Au2Ga2Sn in I4/mmm; DFT-r2SCAN; mean imaginary relative permittivity ε″ due to interband transitions in the 800–2500 nm range 40.7; spectrally averaged (700–1350 nm) volume-normalised absorption of a small nanosphere in water 2.6 μm² per μm³; spectrally averaged (400–700 nm) volume-normalised absorption of a small nanosphere in water 9.5 μm² per μm³
Pd6Pt9P2 in R-3; DFT-r2SCAN; mean imaginary relative permittivity ε″ due to interband transitions in the 800–2500 nm range 58.8; spectrally averaged (700–1350 nm) volume-normalised absorption of a small nanosphere in water 3.4 μm² per μm³; spectrally averaged (400–700 nm) volume-normalised absorption of a small nanosphere in water 15.8 μm² per μm³
LiHfRh2 in Fm-3m; DFT-r2SCAN; mean imaginary relative permittivity ε″ due to interband transitions in the 800–2500 nm range 36.3; spectrally averaged (700–1350 nm) volume-normalised absorption of a small nanosphere in water 3.9 μm² per μm³; spectrally averaged (400–700 nm) volume-normalised absorption of a small nanosphere in water 18.9 μm² per μm³
ZnAl in P4/mmm; DFT-r2SCAN; mean imaginary relative permittivity ε″ due to interband transitions in the 800–2500 nm range 14.5; spectrally averaged (700–1350 nm) volume-normalised absorption of a small nanosphere in water 0.8 μm² per μm³; spectrally averaged (400–700 nm) volume-normalised absorption of a small nanosphere in water 5.2 μm² per μm³
Ba3CaPt2 in R3m; DFT-r2SCAN; mean imaginary relative permittivity ε″ due to interband transitions in the 800–2500 nm range 21.2; spectrally averaged (700–1350 nm) volume-normalised absorption of a small nanosphere in water 10.8 μm² per μm³; spectrally averaged (400–700 nm) volume-normalised absorption of a small nanosphere in water 32.2 μm² per μm³
Mg2RuGe in F-43m; DFT-r2SCAN; mean imaginary relative permittivity ε″ due to interband transitions in the 800–2500 nm range 18.3; spectrally averaged (700–1350 nm) volume-normalised absorption of a small nanosphere in water 7.2 μm² per μm³; spectrally averaged (400–700 nm) volume-normalised absorption of a small nanosphere in water 24.5 μm² per μm³
BaCa3Pd in Pm-3m; DFT-r2SCAN; mean imaginary relative permittivity ε″ due to interband transitions in the 800–2500 nm range 24.7; spectrally averaged (700–1350 nm) volume-normalised absorption of a small nanosphere in water 8.4 μm² per μm³; spectrally averaged (400–700 nm) volume-normalised absorption of a small nanosphere in water 44.0 μm² per μm³
Rh2Al9 in P2_1/c; DFT-r2SCAN; mean imaginary relative permittivity ε″ due to interband transitions in the 800–2500 nm range 41.2; spectrally averaged (700–1350 nm) volume-normalised absorption of a small nanosphere in water 3.6 μm² per μm³; spectrally averaged (400–700 nm) volume-normalised absorption of a small nanosphere in water 9.1 μm² per μm³
Mo2SbS2 in P2_1/m; DFT-r2SCAN; mean imaginary relative permittivity ε″ due to interband transitions in the 800–2500 nm range 9.6; spectrally averaged (700–1350 nm) volume-normalised absorption of a small nanosphere in water 4.5 μm² per μm³; spectrally averaged (400–700 nm) volume-normalised absorption of a small nanosphere in water 6.9 μm² per μm³
Na3BaNiGe in P4/nmm; DFT-r2SCAN; mean imaginary relative permittivity ε″ due to interband transitions in the 800–2500 nm range 25.2; spectrally averaged (700–1350 nm) volume-normalised absorption of a small nanosphere in water 7.0 μm² per μm³; spectrally averaged (400–700 nm) volume-normalised absorption of a small nanosphere in water 65.3 μm² per μm³
Sn12As2P7 in P-3m1; DFT-r2SCAN; mean imaginary relative permittivity ε″ due to interband transitions in the 800–2500 nm range 30.2; spectrally averaged (700–1350 nm) volume-normalised absorption of a small nanosphere in water 2.1 μm² per μm³; spectrally averaged (400–700 nm) volume-normalised absorption of a small nanosphere in water 7.2 μm² per μm³
SrNi2Ge in Cmcm; DFT-r2SCAN; mean imaginary relative permittivity ε″ due to interband transitions in the 800–2500 nm range 18.3; spectrally averaged (700–1350 nm) volume-normalised absorption of a small nanosphere in water 5.1 μm² per μm³; spectrally averaged (400–700 nm) volume-normalised absorption of a small nanosphere in water 24.4 μm² per μm³
ScSn3 in Cmcm; DFT-r2SCAN; mean imaginary relative permittivity ε″ due to interband transitions in the 800–2500 nm range 56.1; spectrally averaged (700–1350 nm) volume-normalised absorption of a small nanosphere in water 3.1 μm² per μm³; spectrally averaged (400–700 nm) volume-normalised absorption of a small nanosphere in water 12.4 μm² per μm³
CaRh2Si2 in I4/mmm; DFT-r2SCAN; mean imaginary relative permittivity ε″ due to interband transitions in the 800–2500 nm range 24.6; spectrally averaged (700–1350 nm) volume-normalised absorption of a small nanosphere in water 5.8 μm² per μm³; spectrally averaged (400–700 nm) volume-normalised absorption of a small nanosphere in water 21.1 μm² per μm³
KPd2Sb2 in I4/mmm; DFT-r2SCAN; mean imaginary relative permittivity ε″ due to interband transitions in the 800–2500 nm range 26.0; spectrally averaged (700–1350 nm) volume-normalised absorption of a small nanosphere in water 8.5 μm² per μm³; spectrally averaged (400–700 nm) volume-normalised absorption of a small nanosphere in water 32.8 μm² per μm³
LiMg2Ru in Fm-3m; DFT-r2SCAN; mean imaginary relative permittivity ε″ due to interband transitions in the 800–2500 nm range 41.3; spectrally averaged (700–1350 nm) volume-normalised absorption of a small nanosphere in water 6.0 μm² per μm³; spectrally averaged (400–700 nm) volume-normalised absorption of a small nanosphere in water 18.8 μm² per μm³